First-principles data

At the RPBE//rev-vdW-DF2 level, the reaction Ru(cymene)* + O* → Ru(cyclo[C(C(CH3)2)CHCHC(CH3)CHCH])* + OH* on Ru(0001) (cymene: p-cymene) (remark: this method puts whole depositions too far uphill) shows a reaction energy for separately adsorbed reactants and products of 1.37 eV.